First-principles data

r2SCAN molecular dynamics gives one impact of a neutral 50 eV Ar atom on amorphous SiO2 with 2.1 OSiMe3/nm² and 2.1 OH/nm² (normal impact, in-plane distance from the aim point 1.65 Å for H (height 1.5 Å) and 0.92 Å for O (depth 1.2 Å), sample at 0 K, depths referenced to the topmost host atom, negative outward) (remark: the total energy wasn't well conserved; one trajectory, not a mean; a learned potential made the glass) a change in potential energy ΔU at t = 434.7 fs of 15.53 eV.
r2SCAN+rVV10 predicts that a C atom (bonded to 3 H and Al, and to Hf of the surface) of intact adsorbed AlMe3 on a-HfO2 with F coverage of 6.7 nm⁻² (adsorbate coverage of 0.84 per nm²) (remark: one small patch, and a learned potential made the glass; the surface is metastable, as it has a lower form) has a C–H bond length of 1.10 Å, a C–Al bond length of 2.05 Å, an adsorbate–substrate bond distance d(C–Hf) of 2.61 Å and a perpendicular height above the outermost heavy atom of the adsorbate-free substrate of -1.2 Å.